HSE06 run on m-hafnia, Fe_Hf, charge +2, spin 3, about C1 symmetry, nucleus: O with 1 Fe at 1.95 Å and 3 Hf at 2.24 to 2.64 Å, 1.95 Å from the atom with the most spin (remark: a lower, rearranged state exists) finished: ¹⁷O HFC principal value Aii (lowest in magnitude) = -1.62 MHz, ¹⁷O principal hyperfine coupling constant (middle by magnitude) = -5.65 MHz, principal component of A(¹⁷O) with the largest absolute value = -13.2 MHz, core-polarisation term of the isotropic ¹⁷O HFCC = 3.19 MHz
HSE06 run on α-quartz SiO2 (space group P3221), Nb on Si's site, charge 0, spin 1/2, about C2 symmetry, nucleus: O with 2 Si at 1.62 Å, 3.49 Å from the atom with the most spin, mean of 2 alike finished: ¹⁷O HFC principal value Aii (lowest in magnitude) = -1.53 MHz, ¹⁷O principal hyperfine coupling constant (middle by magnitude) = -1.56 MHz, principal component of A(¹⁷O) with the largest absolute value = -2.64 MHz, core-polarisation term of the isotropic ¹⁷O HFCC = 0.08 MHz